Simulation summary

According to DFT (PBEsol), the (10-10) face of Fe-Co compound FeCo5 [P-3m1, No. 164] (film 13.6 angstroms in thickness) (remark: doubtful: the cells may differ in a second way, such as a distortion that only some of them made, so their differences needn't come from the stated change) has an E_vac − EF of 4.9 eV.
According to r2SCAN meta-GGA, the (100) surface of Sc4RuCo [I422] (15.6 Å film) has an E_vac − EF of 2.5 eV.
According to r2SCAN meta-GGA, the (110) face of Pd-Ni compound Pd5Ni [P4/mmm, No. 123] (film 3.8 angstroms in thickness) has an E_vac − EF of 5.0 eV.
At the vdW-DF-cx level, a (010) slab of Hf3Pt2PdZnIn2 (approximately 13 Å in thickness, {10-10}-oriented in the parent hexagonal frame, aluminum in place of the outermost indium) shows an E_vac − EF of 3.9 eV.